Computed values

HSE06 on r²SCAN geometries run on amorphous In-Ga-Zn oxide (In:Ga:Zn = 2:3:1), Ga atom (bonded to 4 O; 2.51 Å from the defect) at interstitial H (charge +1; as a hydroxyl; nearest metals Ga at 2.5 Å, In at 2.6 Å, Zn at 2.7 Å, In at 2.8 Å and Ga at 2.8 Å) (remark: such values missed their lab check; a learned potential made the glass) finished: nuclear quadrupole coupling constant C_Q of ⁷¹Ga = 25.1 MHz
LAK on r²SCAN geometries run on a-In–Ga–Zn–O with cation ratio In:Ga:Zn = 1:4:1, Ga atom (bonded to 4 O; 3.95 Å from the defect) at interstitial H (charge +1; as a hydroxyl; nearest metals Ga at 2.4 Å, Ga at 2.4 Å, Ga at 2.8 Å, Zn at 3.0 Å and Ga at 3.1 Å) (remark: such values missed their lab check; a learned potential made the glass) finished: nuclear quadrupole coupling constant C_Q of ⁷¹Ga = -18.1 MHz